{"compound": "Lu4Hf3O12", "space_group": "P-1", "method": "DFT (r2SCAN)", "dE_g/dT at room temperature [meV/K]": -1.01, "band gap ZPR [meV]": -657, "vibrational correction to the energy gap at room temperature including zero-point motion [meV]": -832, "E_g(300 K) − E_g(0 K) [meV]": -175, "average high-frequency dielectric constant ε_∞": 4.20}
{"compound": "2-MnP4", "space_group": "P-1", "method": "DFT (r2SCAN)", "implicit (volume expansion) part of the temperature derivative of the energy gap at room temperature [meV/K]": -0.04, "lattice expansion contribution to the zero-point renormalization of the band gap [meV]": -11, "lattice-expansion term of the band-gap renormalisation at room temperature [meV]": -17}
{"compound": "MgB4", "space_group": "Pnma", "method": "DFT (r2SCAN)", "dE_g/dT at room temperature [meV/K]": -0.19, "band gap ZPR [meV]": -103, "vibrational correction to the energy gap at room temperature including zero-point motion [meV]": -135, "E_g(300 K) − E_g(0 K) [meV]": -32, "average high-frequency dielectric constant ε_∞": 10.50}
{"compound": "Mg3MoN4", "space_group": "Pmn2_1", "method": "DFT (r2SCAN)", "phonon-induced slope of E_g(T) at room temperature without thermal expansion [meV/K]": -0.55, "band gap ZPR at fixed lattice parameters [meV]": -416, "phonon-induced band gap shift at room temperature (fixed lattice, including zero-point motion) [meV]": -507}
{"compound": "cuprite (Cu2O)", "method": "DFT (r2SCAN)", "phonon-induced slope of E_g(T) at room temperature without thermal expansion [meV/K]": -0.26, "band gap ZPR at fixed lattice parameters [meV]": -47, "phonon-induced band gap shift at room temperature (fixed lattice, including zero-point motion) [meV]": -108}
{"compound": "zincblende CdS", "space_group": "F-43m", "method": "DFT (r2SCAN)", "phonon-induced slope of E_g(T) at room temperature without thermal expansion [meV/K]": -0.44, "band gap ZPR at fixed lattice parameters [meV]": -85, "phonon-induced band gap shift at room temperature (fixed lattice, including zero-point motion) [meV]": -184}
{"compound": "Ba2ZnSbP", "space_group": "P21/m", "method": "DFT (r2SCAN)", "implicit (volume expansion) part of the temperature derivative of the energy gap at room temperature [meV/K]": 0.16, "lattice expansion contribution to the zero-point renormalization of the band gap [meV]": 15, "lattice-expansion term of the band-gap renormalisation at room temperature [meV]": 53}
{"compound": "BeCdGe2As4", "space_group": "I-4", "method": "DFT (r2SCAN)", "dE_g/dT at room temperature [meV/K]": -0.31, "band gap ZPR [meV]": -49, "vibrational correction to the energy gap at room temperature including zero-point motion [meV]": -113, "E_g(300 K) − E_g(0 K) [meV]": -64, "average high-frequency dielectric constant ε_∞": 13.00}
{"compound": "monoclinic Cu2SiS3", "method": "DFT (r2SCAN)", "dE_g/dT at room temperature [meV/K]": -0.54, "band gap ZPR [meV]": -151, "vibrational correction to the energy gap at room temperature including zero-point motion [meV]": -241, "E_g(300 K) − E_g(0 K) [meV]": -90, "average high-frequency dielectric constant ε_∞": 7.90}
{"compound": "SrAl2Se4", "space_group": "Cccm", "method": "DFT (r2SCAN)", "phonon-induced slope of E_g(T) at room temperature without thermal expansion [meV/K]": -0.64, "band gap ZPR at fixed lattice parameters [meV]": -138, "phonon-induced band gap shift at room temperature (fixed lattice, including zero-point motion) [meV]": -272}
{"compound": "MgZn7O8", "space_group": "Cm", "method": "DFT (r2SCAN)", "implicit (volume expansion) part of the temperature derivative of the energy gap at room temperature [meV/K]": -0.02, "lattice expansion contribution to the zero-point renormalization of the band gap [meV]": -14, "lattice-expansion term of the band-gap renormalisation at room temperature [meV]": -16}
{"compound": "monoclinic AlNbO4", "method": "DFT (r2SCAN)", "phonon-induced slope of E_g(T) at room temperature without thermal expansion [meV/K]": -0.51, "band gap ZPR at fixed lattice parameters [meV]": -654, "phonon-induced band gap shift at room temperature (fixed lattice, including zero-point motion) [meV]": -727}
{"compound": "scheelite-type YVO4", "space_group": "I4_1/a", "method": "DFT (r2SCAN)", "implicit (volume expansion) part of the temperature derivative of the energy gap at room temperature [meV/K]": -0.02, "lattice expansion contribution to the zero-point renormalization of the band gap [meV]": -7, "lattice-expansion term of the band-gap renormalisation at room temperature [meV]": -9}
{"compound": "orthorhombic RuTe2", "method": "DFT (r2SCAN)", "dE_g/dT at room temperature [meV/K]": -0.38, "band gap ZPR [meV]": -55, "vibrational correction to the energy gap at room temperature including zero-point motion [meV]": -134, "E_g(300 K) − E_g(0 K) [meV]": -79, "average high-frequency dielectric constant ε_∞": 17.70}
{"compound": "Ti3O3N2", "space_group": "Cmcm", "method": "DFT (r2SCAN)", "implicit (volume expansion) part of the temperature derivative of the energy gap at room temperature [meV/K]": -0.02, "lattice expansion contribution to the zero-point renormalization of the band gap [meV]": -7, "lattice-expansion term of the band-gap renormalisation at room temperature [meV]": -10}
{"compound": "Y3GaO6", "space_group": "Cmc21", "method": "DFT (r2SCAN)", "phonon-induced slope of E_g(T) at room temperature without thermal expansion [meV/K]": -0.80, "band gap ZPR at fixed lattice parameters [meV]": -516, "phonon-induced band gap shift at room temperature (fixed lattice, including zero-point motion) [meV]": -644}
{"compound": "SrCa2O3", "space_group": "P-3m1", "method": "DFT (r2SCAN)", "dE_g/dT at room temperature [meV/K]": -0.30, "band gap ZPR [meV]": -362, "vibrational correction to the energy gap at room temperature including zero-point motion [meV]": -390, "E_g(300 K) − E_g(0 K) [meV]": -28, "average high-frequency dielectric constant ε_∞": 3.50}
{"compound": "BiMg2InO6", "space_group": "R3", "method": "DFT (r2SCAN)", "dE_g/dT at room temperature [meV/K]": -0.70, "band gap ZPR [meV]": -404, "vibrational correction to the energy gap at room temperature including zero-point motion [meV]": -513, "E_g(300 K) − E_g(0 K) [meV]": -109, "average high-frequency dielectric constant ε_∞": 4.50}
{"compound": "CdIn2Se4", "space_group": "I-42m", "method": "DFT (r2SCAN)", "dE_g/dT at room temperature [meV/K]": -0.50, "band gap ZPR [meV]": -62, "vibrational correction to the energy gap at room temperature including zero-point motion [meV]": -178, "E_g(300 K) − E_g(0 K) [meV]": -116, "average high-frequency dielectric constant ε_∞": 6.80}
{"compound": "2H-CuScO2", "method": "DFT (r2SCAN)", "implicit (volume expansion) part of the temperature derivative of the energy gap at room temperature [meV/K]": 0.00, "lattice expansion contribution to the zero-point renormalization of the band gap [meV]": -1, "lattice-expansion term of the band-gap renormalisation at room temperature [meV]": 0.00}
{"compound": "HfSiO4", "space_group": "I41/amd", "method": "DFT (r2SCAN)", "implicit (volume expansion) part of the temperature derivative of the energy gap at room temperature [meV/K]": -0.05, "lattice expansion contribution to the zero-point renormalization of the band gap [meV]": -33, "lattice-expansion term of the band-gap renormalisation at room temperature [meV]": -40}
{"compound": "Ga2S3", "space_group": "Cm", "method": "DFT (r2SCAN)", "phonon-induced slope of E_g(T) at room temperature without thermal expansion [meV/K]": -0.98, "band gap ZPR at fixed lattice parameters [meV]": -197, "phonon-induced band gap shift at room temperature (fixed lattice, including zero-point motion) [meV]": -403}
{"compound": "Ag2SnGeS4", "space_group": "Pmn2_1", "method": "DFT (r2SCAN)", "phonon-induced slope of E_g(T) at room temperature without thermal expansion [meV/K]": -0.88, "band gap ZPR at fixed lattice parameters [meV]": -133, "phonon-induced band gap shift at room temperature (fixed lattice, including zero-point motion) [meV]": -330}
{"compound": "stannite-type Ag2ZnSnS4", "method": "DFT (r2SCAN)", "phonon-induced slope of E_g(T) at room temperature without thermal expansion [meV/K]": -0.02, "band gap ZPR at fixed lattice parameters [meV]": -66, "phonon-induced band gap shift at room temperature (fixed lattice, including zero-point motion) [meV]": -47}
{"compound": "GaAl4P5", "space_group": "Imm2", "method": "DFT (r2SCAN)", "dE_g/dT at room temperature [meV/K]": -0.34, "band gap ZPR [meV]": -86, "vibrational correction to the energy gap at room temperature including zero-point motion [meV]": -152, "E_g(300 K) − E_g(0 K) [meV]": -66, "average high-frequency dielectric constant ε_∞": 7.70}
{"compound": "2H-CuGaO2", "space_group": "P63/mmc", "method": "DFT (r2SCAN)", "implicit (volume expansion) part of the temperature derivative of the energy gap at room temperature [meV/K]": -0.09, "lattice expansion contribution to the zero-point renormalization of the band gap [meV]": -42, "lattice-expansion term of the band-gap renormalisation at room temperature [meV]": -54}
{"compound": "BaSi(PO4)2", "space_group": "C2/m", "method": "DFT (r2SCAN)", "dE_g/dT at room temperature [meV/K]": -1.08, "band gap ZPR [meV]": -682, "vibrational correction to the energy gap at room temperature including zero-point motion [meV]": -879, "E_g(300 K) − E_g(0 K) [meV]": -197, "average high-frequency dielectric constant ε_∞": 2.70}
{"compound": "CuMg2GaSe4", "space_group": "I-42m", "method": "DFT (r2SCAN)", "phonon-induced slope of E_g(T) at room temperature without thermal expansion [meV/K]": -0.41, "band gap ZPR at fixed lattice parameters [meV]": -77, "phonon-induced band gap shift at room temperature (fixed lattice, including zero-point motion) [meV]": -161}
{"compound": "LiNbO2", "space_group": "R3m", "method": "DFT (r2SCAN)", "dE_g/dT at room temperature [meV/K]": -0.52, "band gap ZPR [meV]": -290, "vibrational correction to the energy gap at room temperature including zero-point motion [meV]": -378, "E_g(300 K) − E_g(0 K) [meV]": -88, "average high-frequency dielectric constant ε_∞": 8.20}
{"compound": "W3MoS8", "space_group": "P-6m2", "method": "DFT (r2SCAN)", "phonon-induced slope of E_g(T) at room temperature without thermal expansion [meV/K]": -0.19, "band gap ZPR at fixed lattice parameters [meV]": -37, "phonon-induced band gap shift at room temperature (fixed lattice, including zero-point motion) [meV]": -72}
{"compound": "B1 PbSe", "method": "DFT (r2SCAN)", "dE_g/dT at room temperature [meV/K]": 0.23, "band gap ZPR [meV]": -7, "vibrational correction to the energy gap at room temperature including zero-point motion [meV]": 59, "E_g(300 K) − E_g(0 K) [meV]": 66, "average high-frequency dielectric constant ε_∞": 17.60, "experiment": "electronic permittivity = 25"}
{"compound": "BN", "space_group": "F-43m", "method": "DFT (r2SCAN)", "implicit (volume expansion) part of the temperature derivative of the energy gap at room temperature [meV/K]": -0.01, "lattice expansion contribution to the zero-point renormalization of the band gap [meV]": -16, "lattice-expansion term of the band-gap renormalisation at room temperature [meV]": -16}